DFT results

At the AM05 level, Ta<sub>2</sub>Au<sub>3</sub> (I4/mmm, No. 139) (+1% uniaxial deformation along [100]) shows a density of states N(E) averaged over approximately E<sub>F</sub> ± 0.2 eV of 0.602 states/eV per atom.